Simulation summary

| Formula | Space group | System | Theory | Remark | Result |
|---|---|---|---|---|---|
| Pt4Si4TiZr2 | #71 | [010] axis strained uniaxially by +1.2% | DFT-HSE06 | - | theoretical band gap 0.0 eV |
| Al5As5InSb | #25 | - | DFT-r2SCAN | - | formation energy -0.5 eV/atom |
| AuGaNiPd | #47 | - | DFT (LDA) | without LO-TO splitting | highest zone-center phonon frequency 232 cm-1 |
| C6H5IN2 | P-1 | - | PET-MAD-S 1.6+D3(BJ) (machine-learned potential) | - | bulk modulus 12 GPa |
| AgO2Rb5Te | #123 | - | DFT-PBEsol | - | elastic constant C33 47.04 GPa; elastic constant C44 6.44 GPa; Poisson's ratio (Hill average) 0.308; longitudinal speed of sound in a polycrystal 2.991 km/s; transverse speed of sound in a polycrystal 1.576 km/s; elastic Debye temperature 163.1 K |
| C14H24Si2 | #12 | - | rVV10 | doubtful | hole mass (harmonic mean over directions) 2.648 m_e |
| Ti5MoRh4 | P4/mmm | - | DFT-HSE06 | - | volume 15 Å³/atom |
| AgAu2In2Pt | #160 | 6 GPa | SevenNet-0 (machine-learned potential) | - | volume 21 Å³/atom |
| Au2NiSn | #129 | - | DFT-r2SCAN | - | volume 17 Å³/atom |
| O4SbY | #141 | - | DFT-HSE06 | - | theoretical band gap 4.3 eV |
| La3N2Sn | #139 | 2 GPa | DFT-HSE06 | - | density of states within about 0.2 eV of the Fermi level 0.338 states/eV per atom |
| C12H16Cl4N2O6Pt | #2 | 2 GPa | HSE06+D3(BJ) | - | lowest optical phonon at the zone centre (negative if imaginary) 51.27 cm⁻¹ |
| PuRuB4 | Cmmm | +3% uniaxial strain along [010], other dimensions held | PET-OMat-S (machine-learned potential) | not the ground state | energy relative to the unstrained cell 12.51 meV/atom; uniaxial stress, positive in tension 12.74 GPa |
| PdAgSn4 | P4/mmm | - | WC | - | volume 24 Å³/atom |
| U2W | #139 | - | WC | - | density of states within about 0.2 eV of the Fermi level 2.283 states/eV per atom; mean Fermi velocity 2.218 10⁵ m/s |
| perovskite O3ScV | - | +1% [010] uniaxial strain, lateral dimensions fixed | DFT-HSE06 | - | net magnetic moment 0.4 μB/atom |
| AlCoCu | #107 | [100] axis strained uniaxially by -1.5% | LAK | - | density of states within about 0.2 eV of the Fermi level 0.448 states/eV per atom; mean Fermi velocity 4.280 10⁵ m/s |
| C4LuMn4Sc | #22 | +2.4% equibiaxial strain in (001) | DFT-r2SCAN | - | density of states within about 0.2 eV of the Fermi level 0.740 states/eV per atom; energy relative to the unstrained cell 15.14 meV/atom; mean in-plane stress, positive in tension 9.161 GPa |
| BiBrClO4SbSr2 | #6 | 4 GPa | WC | - | mean electron effective mass 0.73 m_e |
| ZrP12 | Fm-3m | - | SevenNet-0 (machine-learned potential) | - | volume 21 Å³/atom |
| orthorhombic perovskite MoO3Sr | #74 | - | DFT-PBEsol | doubtful | density of states within about 0.2 eV of the Fermi level 0.385 states/eV per atom |
| SrMg3SiN4 | Cm | - | DFT-PBEsol | doubtful | hole mass (harmonic mean over directions) 1.137 m_e |
| AlAs2In5P4 | #1 | +1% equibiaxial strain in (010) | DFT-HSE06 | - | mean electron effective mass 0.09 m_e |
| F3Pu | #194 | - | MACE-MPA-0 (machine-learned potential) | - | volume 13 Å³/atom |
| F7Na3Ru | #8 | - | SevenNet-l3i5 (machine-learned potential) | without LO-TO splitting | highest zone-center phonon frequency 563 cm-1 |
| Cd2Mg4S5Se | P3m1 | +4.5% shear strain between [11-20] and [0001] | DFT-HSE06 | - | theoretical smallest direct gap 2.277 eV; hole mass (harmonic mean over directions) 0.499 m_e; energy relative to the unstrained cell 2.616 meV/atom; shear stress 0.768 GPa |
| Pd2Sn2Y | #129 | - | DFT-PBEsol | - | formation energy -0.8 eV/atom |
| Br6Ge2Pb | #12 | - | rev-vdW-DF2 | doubtful | hole mass (harmonic mean over directions) 1.082 m_e |
| FePtTiZn | #216 | - | DFT-r2SCAN | - | density of states within about 0.4 eV of the Fermi level 0.301 states/eV per atom |
| In4GeSb2Se | I-42m | - | DFT-HSE06 | - | theoretical band gap 0.2 eV |
| Co4Mo2NbTa | #115 | biaxially strained by +1.5% in the (001) plane, cell otherwise fixed | DFT-PBEsol | - | density of states within about 0.2 eV of the Fermi level 1.360 states/eV per atom; energy relative to the unstrained cell 7.885 meV/atom; mean in-plane stress, positive in tension 7.130 GPa |
| PPt2 | #123 | - | HSE12s | - | theoretical band gap 0.0 eV |